formula & space group & method & remark & result & experiment \\
\hline
orthorhombic Ba2 F2 Se3 Sn1 & Pnma & r²SCAN+rVV10 & - & stiffness coefficient c44 24.7 GPa; stiffness coefficient c55 18.8 GPa; stiffness coefficient c66 28.8 GPa & - \\
tetragonal Hf3 In1 Pt12 & P4/mmm & r2SCAN meta-GGA & - & R at λ = 450 nm 60 %; R at λ = 550 nm 58 %; R at λ = 633 nm 62 %; R at λ = 650 nm 62 % & - \\
monoclinic Nb1 O12 P4 & C2/c & r2SCAN meta-GGA & - & total magnetic moment per atom 0.00 μB per atom & - \\
tetragonal Ga1 In1 La6 & P4/mmm & r2SCAN meta-GGA & - & mean Bader atomic volume of lanthanum 29.3 Å^3; mean Bader atomic volume of indium 40.2 Å^3; mean Bader atomic volume of gallium 35.3 Å^3 & - \\
SrMgIn & C2/m & r2SCAN meta-GGA & - & R at λ = 450 nm 60 %; R at λ = 550 nm 58 %; R at λ = 633 nm 61 %; R at λ = 650 nm 61 % & - \\
stannite-type Cu2CoSnSe4 & - & r2SCAN meta-GGA & - & convex hull distance ΔE_hull 0.0 meV atom⁻¹; cohesive energy Ec 3.59 eV atom⁻¹; mass per unit volume 5.69 g/cc; heat of formation with spin-orbit effects included -0.348 eV atom⁻¹ & density = 5.6699 g/cm³ (tetragonal, X-ray density) \\
tetragonal Hf1 Mo1 Ta2 & P4/mmm & r2SCAN meta-GGA & - & mean Bader atomic volume of hafnium 16.7 Å^3; mean Bader atomic volume of tantalum 19.3 Å^3; mean Bader atomic volume of molybdenum 18.1 Å^3 & - \\
tetragonal In2 Pd3 Ti1 & P4/mmm & r2SCAN meta-GGA & - & closest Ti–Pd contact distance 2.70 Å; closest Pd–In contact distance 2.83 Å & - \\
Mg2Pd5ZnB2 & P4/mbm & r2SCAN meta-GGA & - & optical absorption per unit volume of a small spherical particle in water between 400 and 700 nm 27 μm²/μm³; optical absorption per unit volume of a small spherical particle in water between 700 and 1350 nm 4.2 μm²/μm³ & - \\
tetragonal Al1 Ta1 V2 & P4/mmm & r2SCAN meta-GGA & - & closest Ta–V contact distance 2.72 Å; closest V–Al contact distance 2.72 Å & - \\
rhombohedral Cd1 Mg1 S2 & R3m & r²SCAN shifted to the HSE06 gap & - & refractive index in the long-wavelength limit 2.12; clamped-ion dielectric permittivity ε(∞) 4.50; real part of the complex refractive index at 589 nm 2.21; Δn (long-wavelength limit) 0.007; optical anisotropy Δn (589 nm) 0.002; Abbe coefficient 15 & - \\
tetragonal Cl2 Fe2 O5 Sr3 & I4/mmm & r²SCAN+U & - & bulk modulus divided by modulus of rigidity 1.68; vl 5.38 km s⁻¹; vt 3.10 km s⁻¹; vm 3.44 km s⁻¹; Debye temperature 410 K; κL,min 1.0 W/mK & - \\
orthorhombic Fe2 Se2 Y7 & Imm2 & r2SCAN meta-GGA & - & total magnetic moment per atom 0.00 μB per atom & - \\
tetragonal Al2 Pd5 Pu1 & I4/mmm & r2SCAN meta-GGA & - & closest Pd–Al contact distance 2.56 Å; closest Pu–Pd contact distance 2.93 Å & - \\
Y2W4Ni3C3 & C2/c & r2SCAN meta-GGA & - & Y-site Vzz 9.71 ×10²¹ V/m²; Y-site field-gradient asymmetry parameter 0.29 & - \\
Ba2Ni & P42/mnm & r2SCAN meta-GGA & - & mean Bader atomic volume of barium 41.9 Å^3; mean Bader atomic volume of nickel 40.7 Å^3 & - \\
tetragonal Au2 Ga2 Y1 & I4/mmm & r2SCAN meta-GGA & - & R at λ = 450 nm 55 %; R at λ = 550 nm 55 %; R at λ = 633 nm 51 %; R at λ = 650 nm 52 % & - \\
orthorhombic Ca1 Ga4 Sr2 & Immm & r2SCAN meta-GGA & metallic, and in good metals electrons carry most of the heat & bulk modulus divided by modulus of rigidity 1.65; vl 3.98 km s⁻¹; vt 2.30 km s⁻¹; vm 2.55 km s⁻¹; Debye temperature 251 K; κL,min 0.52 W/mK & - \\
orthorhombic Au5 Zn2 & Ibam & r2SCAN meta-GGA & - & interband contribution to ε2 at 3 eV 6.9; interband contribution to ε2 at 5 eV 4.6 & - \\
rhombohedral Ba3 Ce1 S6 Ti1 & R-3c & r²SCAN+rVV10 shifted to the HSE06 gap & - & calculated absorption onset energy minus bandgap 0.10 eV; direct absorption onset at α = 10 μm⁻¹ 2.13 eV; α_direct at λ = 589 nm 5.7 per μm; theoretical maximum power conversion efficiency of a 0.5 μm thick solar cell from direct absorption 16.2 % & - \\
orthorhombic Ca5 N5 V1 & Pbcm & r²SCAN shifted to the HSE06 gap & - & direct absorption onset at α = 1 μm⁻¹ 2.91 eV; calculated absorption onset energy minus bandgap 0.12 eV; direct absorption onset at α = 10 μm⁻¹ 3.33 eV; α_direct at λ = 589 nm 0.00 per μm; theoretical maximum power conversion efficiency of a 0.5 μm thick solar cell from direct absorption 5.5 % & - \\
tetragonal Ca1 F6 Fe1 Tl2 & I4/mmm & r²SCAN+U & - & convex hull distance ΔE_hull 14 meV atom⁻¹; mass per unit volume 6.42 g/cc; heat of formation with spin-orbit effects included -2.759 eV atom⁻¹ & - \\
KNiBr4 & P-1 & r²SCAN+U+rVV10 & - & calculated band gap 0.00 eV & - \\
half-Heusler MgAuSn & F-43m & r2SCAN meta-GGA & - & optical dielectric constant (real part, 633 nm) -4.0; ε″(633 nm) 3.0 & - \\
orthorhombic Cs1 Sc1 Se5 U1 & Cmcm & r²SCAN+rVV10 & - & m*h,∥c 12 mₑ; effective hole mass parallel to a 40 mₑ & - \\
Rb4InSbBr12 & P4/mmm & r²SCAN+rVV10 & - & effective hole mass parallel to the ab plane 0.99 mₑ & - \\
rhombohedral Cs2 H6 O6 Pb1 & R-3 & r2SCAN meta-GGA & - & H NQCC (absolute value) 0.273 MHz; max. NQR freq. (H) 0.208 MHz & - \\
monoclinic Ir1 Pd6 Ta2 & C2/m & r2SCAN meta-GGA & - & optical dielectric constant (real part, 633 nm) 3.1; ε″(633 nm) 26 & - \\
tetragonal Al1 Cu2 Ga1 Se4 & I-4 & r2SCAN meta-GGA & - & bulk modulus divided by modulus of rigidity 2.22; vl 4.69 km s⁻¹; vt 2.48 km s⁻¹; vm 2.78 km s⁻¹; Debye temperature 296 K; κL,min 0.69 W/mK & - \\
orthorhombic Au2 Bi1 K4 Sb1 & Amm2 & r²SCAN + SOC & - & VB spin splitting 5 meV; valence-band spin-splitting coefficient α 0.13 eV Å; conduction band spin-splitting energy 0.00 meV; CB spin-splitting coefficient α 0.27 eV Å & - \\
tetragonal Fe4 Ge6 Y1 & I-42m & r2SCAN meta-GGA & - & mean Bader atomic volume of yttrium 14.8 Å^3; mean Bader atomic volume of iron 12.1 Å^3; mean Bader atomic volume of germanium 17.7 Å^3 & - \\
orthorhombic Al1 Cu6 In1 & Pmm2 & r2SCAN meta-GGA & - & In-site Vzz -0.79 ×10²¹ V/m²; In-site field-gradient asymmetry parameter 0.65; In NQCC (absolute value) 14.8 MHz; max. NQR freq. (In) 2.38 MHz; Al-site Vzz 0.44 ×10²¹ V/m²; Al-site field-gradient asymmetry parameter 0.28 & - \\